First-principles data

- LiYbPb, (11-20) film, ~10 Å thick, outermost Li replaced by Au: r²SCAN E_vac − EF 4.01 eV
- MgIrGe (P4/nmm), (001) surface, 12.3 Å film: HSE03 E_vac − EF 3.35 eV
- Pt₂Al₃ (P-3m1), (11-20) surface, 4.2-Å-thick slab: vdW-DF-cx E_vac − EF 4.70 eV
- Ti₃AsSe₃ (P6₃/m), (10-10) surface, 8.5-Å-thick slab: LDA E_vac − EF 4.60 eV
- Hf₂ZrC₂N (P-3m1), (10-10) surface, 11.3-Å-thick slab: TASK E_vac − EF 4.25 eV
- PtAu (Cmmm), (100) surface, 8.3-Å-thick slab: r²SCAN E_vac − EF 5.02 eV
- Nb₂CN (P3m1), (11-20) surface, 7.7-Å-thick slab: PBEsol E_vac − EF 3.76 eV
- YZn2Ga (P63/mmc), (10-10) surface, 7.4 Å film: HSE06 E_vac − EF 2.90 eV